Simulation summary

| compound | symmetry | case | theory | calculated band gap [eV] |
|---|---|---|---|---|
| AgAlPt3O8 | R3m | +1% biaxial strain in the (0001) plane | PBE | 1.06 |